Calculated properties

## amorphous In-Ga-Zn oxide (In:Ga:Zn = 4:2:3), Ga atom (neighbours O at 1.90, 1.91, 1.92, 1.95 and 2.12 Å; nearest metal In at 3.16 Å; 4.94 Å from the defect) at an O vacancy (charge +1; the missing O was bonded to 1 In, 1 Ga and 1 Zn; nearest metals Ga at 1.7 Å, Zn at 1.9 Å, In at 2.1 Å, In at 3.2 Å and Ga at 3.3 Å)
HSE06 on r²SCAN geometries results
remark: not checked against measurements; a learned potential made the glass; this method's Ga and In couplings were 30 to 70% too small in two measured radicals; the isotropic part lacks core polarization; this form is never the stable one in HSE06
Ga-69 isotropic HFCC: 42.5 MHz
smallest-magnitude ⁶⁹Ga A-tensor principal value: 40.9 MHz
intermediate-magnitude ⁶⁹Ga A-tensor principal component: 41.2 MHz
principal ⁶⁹Ga hyperfine coupling constant of largest magnitude: 45.5 MHz